Crystal & System & Theory & Remark & ΔE_IS relative to a lone neutral passivated DB and HCl gas [eV] \\
\hline
a Si dangling bond (backed by two Si and one O) near the interface of SiO2 on Si(001) & 1.2 Å into the Si from interface 1, total charge 0, reaction: Si-H + HCl → Si-Cl + H2 & HISS & one path at one site in one model; the reactants have a lower arrangement; not checked against measurements & 0.62 \\